Simulation summary

rMS-RPBEl run on (100)-oriented TiPtNiZn surface in I-4m2, #119, 7.6 Å slab finished: electron work function = 4.33 eV
DFT (PBEsol) run on nine-layer rhombohedral barium ruthenium trioxide, substitutional zinc impurity at the ruthenium site (site 2 of 2), sublattice concentration 1/6 finished: electronic density of states near the Fermi level (within about 0.4 eV) = 0.591 states/eV per atom
DFT (PBEsol) run on Ca2PdPtIn12 in I4/mmm, #139 finished: volume per atom = 24.8 Å³/atom
PET-OMAD-S (machine-learned potential) run on Sr4YTe5 in I4/m, #87 finished: volume per atom = 34.0 Å³/atom
DFT (PBEsol) run on MnZnTi2O6 in R3, #146, substitutional cadmium impurity at the zinc site, sublattice concentration 1/4 finished: total spin moment m_s of the cell = 20 μ_B, maximum local spin moment = 4.047 μ_B
HSE06 hybrid DFT run on Ca3NSb in P63/mmc, #194 finished: calculated largest eigenvalue gap in the neighborhood of the Fermi level = 1.224 eV, calculated HOMO-LUMO energy gap ΔE_HL = 1.224 eV
vdW-DF run on (110)-oriented LaInPo2 surface in Amm2, #38, 9.7 Å slab finished: specific surface energy = 0.41 J m⁻²
vdW-DF2 run on L12 Pt3In in Pm-3m, #221, substitutional lead impurity at the indium site, x_Pb = 12.5% finished: electronic density of states near the Fermi level (within about 0.4 eV) = 0.800 states/eV per atom